DFT results

DFT (PBEsol) run on VNiGe (0 0 1) (space group Pnma), 3.5 Å film finished: surface energy = 2.1 J/m2
rev-vdW-DF2 run on Hf2TiSnTe6S2 (space group P2/m) finished: formation energy = -0.8 eV/atom
hybrid DFT (HSE06) run on Ba3ZrFe2O9 (space group P-3m1) finished: largest spin moment on one atom = 3.717 μB
vdW-DF2 run on lapieite (CuNiSbS3), (0 1 0) slab, 11.1 Å film (remark: doubtful: it includes the strain energy of another functional's geometry) finished: surface energy = 0.5 J/m2